Simulation summary

According to r²SCAN, Ga3NiHf2 (Cm) has a bulk modulus of 141 GPa.
At the Boltzmann equation in r2SCAN+rVV10 level, Cu2BeSnS4 (I-42m) shows a ratio of the best direction's lattice thermal conductivity to the worst's at 300 K by the Boltzmann equation in r2SCAN of 1.09, a lattice thermal conductivity in its worst direction at 300 K by the Boltzmann equation in r2SCAN of 7.41 W/(m K), a mean width of the phonons, as a share of their frequency, in r2SCAN with dispersion forces at 300 K of 2.2 % and a mean lattice thermal conductivity at 300 K by the Boltzmann equation in r2SCAN of 7.83 W/(m K).
At the HSE level, PbO (Cmcm) shows a theoretical band gap of 2.12 eV. Measurements on PbO (phase not stated) find a band gap of 1.9 eV (298 K).
According to r2SCAN+rVV10, Ta2InBiO8 (P-1) has a volume of 12.6 Å³ per atom.